Ti₈O₁₃ [R-3, No. 148], element: Ti
functional: r2SCAN, with a core hole
mean Ti 2p3/2 binding energy with a core hole: 455.71 eV
range of the Ti 2p3/2 binding energies over the sites: 0.85 eV